DFT results

We ran PBE+D3(BJ) on WReS2Se2 (P3m1) and found that its net magnetization is 0.03 Bohr magnetons per atom.
We ran PBE+D3(BJ) on AlB7N8 (Fmm2) (remark: doubtful) and found that its mh* (harmonic average over directions) is 1.298 m_e.
When TaNbMoP3 (Amm2) is calculated with GGA-PBEsol, the E_form is -0.96 eV per atom.
When TiTaSi2 (Pmm2) is calculated with r2SCAN meta-GGA, the ρ is 7.742 g cm⁻³, the average nearest-neighbour interatomic distance is 2.658 angstrom, the a is 2.921 angstrom, the b-axis lattice constant is 4.143 angstrom, the c is 5.052 angstrom and the mean distance between the tantalum site and the 12 closest atoms is 2.805 angstrom.